| crystal | symmetry | case | method | remark | enthalpy of formation [eV per atom] |
|---|---|---|---|---|---|
| Ca4Cd2As2BiSb | Cm | - | mBEEF | doubtful: it includes the strain energy of another functional's geometry | -0.92 |
| HgBr3 | C2 | - | HSE06 | doubtful: it includes the strain energy of another functional's geometry | -0.46 |
| MgPd2 | Pnma | - | PET-OMat-S (machine-learned potential) | - | -0.60 |
| HfPdCu | I4mm | - | RPA@PBEsol | doubtful: it includes the strain energy of another functional's geometry | -0.56 |
| Li2Ga2Se3S | Fmm2 | - | PET-MAD-S 1.6 (machine-learned potential) | - | -0.94 |
| NbIr2Al | Fm-3m | - | BLYP | - | -0.57 |
| Ti2Ag3 | P4/nmm | - | LDA | doubtful: it includes the strain energy of another functional's geometry | -0.01 |
| C6H2Cl2N2O | P212121 | - | HSE06+D3(BJ) | doubtful: it includes the strain energy of another functional's geometry | 0.08 |
| TaCo2 | Cmmm | - | SevenNet-0 (machine-learned potential) | - | -0.22 |
| NbMn2Ga | Fm-3m | magnetic ordering: ferromagnetic | PBEsol | - | -0.21 |
| Zr2PtNiSi2 | R3m | - | RPA@r2SCAN | - | -0.88 |
| Hf6Bi2As | P-62m | - | PET-OMat-S (machine-learned potential) | - | -0.30 |
| WTiCSi | R3m | - | LDA | doubtful: it includes the strain energy of another functional's geometry | -0.41 |
| ZrVNi2Si4 | P4mm | - | r2SCAN | - | -0.55 |
| KB6 | Pm-3m | - | PBEsol | - | -0.01 |
| RbKZrCl6 | I-4 | - | LAK | - | -2.33 |